ZnSiAsP (I212121); MACE-MPA-0 (machine-learned potential); formation energy per atom -0.26 eV/atom
K2CdGeS4 (I-4); DFT (LDA); formation energy per atom -0.94 eV/atom
tetragonal ScTiNi4Al2 (P4/mmm, tetragonal); DFT-HSE06; formation energy per atom -0.66 eV/atom
monoclinic Li3SbSe3S (Cm, monoclinic); rev-vdW-DF2; formation energy per atom -0.79 eV/atom
tetragonal RhPt2Sn (P4/mmm, tetragonal); optB88-vdW; formation energy per atom -0.31 eV/atom
tetragonal BeZnCd2Se4 (P-42m, tetragonal); r²SCAN+D4; formation energy per atom -0.78 eV/atom
Ba2Zn3 (R-3m); DFT-HSE06; formation energy per atom -0.09 eV/atom
monoclinic Ga3BN2As2 (Cm, monoclinic); DFT-HSE06; formation energy per atom -0.17 eV/atom